Computed values

r2SCAN+rVV10 gives the reaction Ge2H6(g) → GeH3* + GeH3* (dissociative adsorption) at two bonded surface atoms (bare Si and bare Si) on otherwise H-terminated Si(110) (1.25 nm² cell) a Ge-Si distance at the transition state (a bond that the reaction forms, shorter of two) of 2.70 Å, a Ge-Si distance at the transition state (a bond that the reaction forms, longer of two) of 2.72 Å, a Ge-Ge distance at the transition state (a bond that the reaction breaks) of 2.53 Å and a lower bound on the transition state's imaginary frequency of 130 cm-1. r2SCAN+rVV10 predicts that the reaction GeH4(g) → GeH3* + H* (dissociative adsorption) at the two atoms of one dimer (bare Si and bare Si) on adsorbate-free Si(001)-2×1 with one P atom on the nearest crystallographically similar top site not bonded to the site (2.36 nm² cell) has a Ge-Si distance at the transition state (a bond that the reaction forms) of 2.99 Å, a H-Si distance at the transition state (a bond that the reaction forms) of 1.59 Å, a Ge-H distance at the transition state (a bond that the reaction breaks) of 1.82 Å and a lower bound on the transition state's imaginary frequency of 231 cm-1. r2SCAN+rVV10 predicts that the reaction GeH4(g) → GeH3* + H* (dissociative adsorption) at the two atoms of one dimer (bare Si and bare Si) on clean Si0.5Ge0.5(001)-2×1, strained to the lattice of Si (−2.0%) (2.36 nm² cell) (remark: one random arrangement of the alloy) has a Ge-Si distance at the transition state (a bond that the reaction forms) of 2.94 Å, a H-Si distance at the transition state (a bond that the reaction forms) of 1.59 Å, a Ge-H distance at the transition state (a bond that the reaction breaks) of 1.84 Å and a lower bound on the transition state's imaginary frequency of 237 cm-1. r2SCAN+rVV10 gives the reaction Ge2H6(g) → GeH3* + GeH3* (dissociative adsorption; GeH3 goes to the Si atom and GeH3 to the C atom) at the two atoms of one dimer (bare Si and bare C) on otherwise H-covered Si(001)-2×1 (2.36 nm² cell) a Ge-Si distance at the transition state (a bond that the reaction forms) of 3.02 Å, a Ge-C distance at the transition state (a bond that the reaction forms) of 2.33 Å, a Ge-Ge distance at the transition state (a bond that the reaction breaks) of 2.59 Å and a lower bound on the transition state's imaginary frequency of 248 cm-1.